PET-OMat-S (machine-learned potential) run on intermetallic FeW [Pm-3m, no. 221], superlattice with 1/1 periodicity finished: formation enthalpy = 0.17 eV/atom
PET-OMat-S (machine-learned potential) run on CrPCl, two-dimensional (2D) nanosheet (remark: doubtful: it includes the strain energy of another functional's geometry) finished: formation enthalpy = -0.36 eV/atom
PET-OMat-S (machine-learned potential) run on MoWGe2Si2 [Amm2, no. 38], superlattice with 1/1 periodicity finished: formation enthalpy = -0.19 eV/atom
WC run on InGaSb2 [P3m1], 2 + 2 superlattice (remark: doubtful: it includes the strain energy of another functional's geometry) finished: formation enthalpy = -0.07 eV/atom
DFT-PBE run on ZrNbC2 (zirconium niobium carbide) [P4/mmm, no. 123] finished: formation enthalpy = -0.76 eV/atom
DFT (LDA) run on intermetallic Zr3Nb3Hg2 [P321, no. 150], superlattice with 3/3 periodicity (remark: doubtful: it includes the strain energy of another functional's geometry) finished: formation enthalpy = -0.28 eV/atom
MACE-MPA-0 (machine-learned potential) run on BaSrCd4As4 [P-3m1], 1 + 1 superlattice finished: formation enthalpy = -0.64 eV/atom
PBE+D3(BJ) run on ZrSnS2SeTe [P3m1, no. 156], superlattice with 1/1 periodicity finished: formation enthalpy = -0.85 eV/atom